First-principles data

Calculations on the (33-2) surface of Nb3Mo7 (space group C2/m) with r2SCAN+rVV10 yield a surface energy of 3.38 J/m².
Calculations on Hf$_{2}$Fe$_{3}$Si (10$\bar{1}$0) (space group P6$_{3}$/mmc) with DFT (r2SCAN) yield a surface energy of 2.63 J/m².
Calculations on the Zr2TlN MAX phase(10-10) surface with DFT (r2SCAN) yield a surface energy of 1.38 J/m².
With DFT (r2SCAN), we obtain for barium pentafluoroaluminate (111) (space group P2$_{1}$2$_{1}$2$_{1}$) a surface energy of 0.49 J/m².
With DFT (r2SCAN), we obtain for Cu$_{4}$TiTe$_{4}$ (100) (space group P$\bar{4}$3m) (remark: may be polar) a surface energy of 0.92 J/m².
Calculations on FeNi$_{8}$ (211) (space group I4/mmm) with DFT (r2SCAN) yield a surface energy of 2.52 J/m².
With DFT (r2SCAN), we obtain for YGa$_{31}$O$_{48}$ (01$\bar{1}$) (space group P1) a surface energy of 1.46 J/m².
With DFT (r2SCAN), we obtain for Mg$_{8}$Cd$_{7}$SnTe$_{4}$Se$_{12}$ (12$\bar{1}$) (space group P1) a surface energy of 0.37 J/m².
With r2SCAN+rVV10, we obtain for CuMgInTe$_{3}$ (011) (space group C222$_{1}$) a surface energy of 0.46 J/m².
Calculations on the (20$\bar{1}$) face of alacranite (As$_{8}$S$_{9}$) with r2SCAN+rVV10 yield a surface energy of 0.19 J/m².
Calculations on Ba$_{6}$Au$_{3}$Sb (10$\bar{1}$) (space group P2$_{1}$/m) with DFT (r2SCAN) yield a surface energy of 0.41 J/m².
With DFT (PBEsol), we obtain for Heusler Au$_{2}$ZrIn (331) (remark: perhaps lowered by a distortion) a surface energy of 1.18 J/m².
With DFT (r2SCAN), we obtain for DyHf$_{4}$O$_{2}$N$_{4}$ (023) (space group Cmcm) a surface energy of 1.67 J/m².
Calculations on Hf$_{3}$V$_{3}$N (100) (space group Fd$\bar{3}$m) with r2SCAN+rVV10 yield a surface energy of 2.58 J/m².
With DFT (r2SCAN), we obtain for Al$_{7}$BN$_{8}$ (023) (space group Cm) a surface energy of 2.21 J/m².
Calculations on Al$_{5}$As$_{3}$Se$_{3}$ (33$\bar{1}$) (space group Cm) with DFT (r2SCAN) yield a surface energy of 0.70 J/m².
Calculations on HgSnAs$_{2}$ (101) (space group I$\bar{4}$2d) with RPBE yield a surface energy of 0.25 J/m².
With r2SCAN+rVV10, we obtain for ordered BiTe$_{0.5}$S$_{2.5}$ (001) (space group Pmmn) (remark: perhaps lowered by a distortion) a surface energy of 0.28 J/m².
Calculations on BaMg$_{7}$Zn$_{4}$O$_{12}$ (02$\bar{2}$1) (space group P3m1) with DFT (r2SCAN) (remark: perhaps lowered by a distortion) yield a surface energy of 0.54 J/m².
With r2SCAN+rVV10, we obtain for the (001) surface of HfAl2Ge (space group I4/mmm) a surface energy of 1.48 J/m².
Calculations on CuZnS$_{2}$ (102) (space group I$\bar{4}$2d) with DFT (r2SCAN) yield a surface energy of 0.53 J/m².
Calculations on YPd$_{3}$S$_{4}$ (221) (space group Pm$\bar{3}$n) with r2SCAN+rVV10 yield a surface energy of 1.03 J/m².
Calculations on the (113) surface of Ta3Nb13 (space group Amm2) with DFT (r2SCAN) yield a surface energy of 2.61 J/m².
With DFT (r2SCAN), we obtain for Ta$_{2}$Cu (103) (space group I4/mmm) a surface energy of 2.36 J/m².